Computed values

Y4Sb3Se (Cmmm)
functional: GGA-PBEsol
volume: 27.3 A^3/atom

Sr3Bi2O (Cmcm)
functional: r2SCAN+rVV10
calculated density: 6.31 g/cc
energy relative to the most stable decomposition products: 40 meV/atom
cohesive energy: 3.95 eV per atom
density of states at the Fermi energy: 0.15 per eV per atom

Ni₃RhSi₄ (P2₁/m)
functional: RPBE
remark: on (012)
EDL capacitance calculated with the RPBE functional: 15.6 μF/cm²
E_pzc from RPBE: -0.12 V

corundum-type dititanium trioxide (R3̄c)
functional: r2SCAN+rVV10
bulk modulus B: 237 GPa
measured: bulk modulus = 207.6 GPa (adiabatic)

ordered MgSe₀.₅S₀.₅ (P4̄m2)
functional: r²SCAN
calculated E_g: 3.48 eV

Sr₃Au₈Sn₃(1 1 0) surface (Pnnm)
functional: r²SCAN
surface energy σ: 0.69 J/m2

ordered InSb₀.₇₅P₀.₂₅ (Pmm2)
functional: HSE06+D3
calculated smallest direct gap: 0.46 eV
calculated fundamental gap including spin–orbit effects: 0.29 eV
calculated density: 5.73 g/cc
energy relative to the most stable decomposition products: 27 meV/atom

Mn₃CoSi₄ (R3), Brᵢ
functional: r²SCAN
remark: with one Si atom pushed out of its site
V(host + one Br atom) − V(host): 26.1 Å^3

Ba₂MgB₆O₁₂ (R3̄)
functional: r²SCAN
net magnetic moment μ: 0.00 μB/atom

CaHgO₂ (R3̄m)
functional: evGW0
calculated E_g: 4.60 eV

Li₉AgCd₂ (P3̄m1)
functional: r2SCAN+rVV10
average surface energy γ_avg of the Wulff particle: 0.682 J/m2
Wulff shape flatness: 1
Wulff shape elongation: 1
sphericity of the Wulff shape: 0.97
formation energy of a 5-nanometer particle: -0.034 eV per atom

Y2Au3Cd3 (R3m)
functional: r²SCAN
bulk modulus B: 88 GPa

smirnite (Bi₂O₂(TeO₃))
functional: HSEsol
E_form: -1.17 eV per atom

Fe₃Ir (P6₃/mmc)
functional: r²SCAN
shear modulus μ: 76 GPa
E: 201 GPa

Sn₈(CNTe)(SCN)₇F₈ (Cm)
functional: HSE06+D3
calculated fundamental gap including spin–orbit effects: 3.24 eV
calculated density: 3.49 g/cc
energy relative to the most stable decomposition products: 307 meV/atom

Ti6Re5Ir (Immm)
functional: r²SCAN
bulk modulus B: 245 GPa